HSE06 run on CaMgAu₂In₂ (P3̄m1, trigonal), at the lattice parameters of SrMgAu₂In₂ finished: density of states within about 0.2 eV of the Fermi energy = 0.309 states/eV per atom
r2SCAN run on Au₂Ag₃ (Immm, orthorhombic) finished: density of states within about 0.2 eV of the Fermi energy = 0.246 states/eV per atom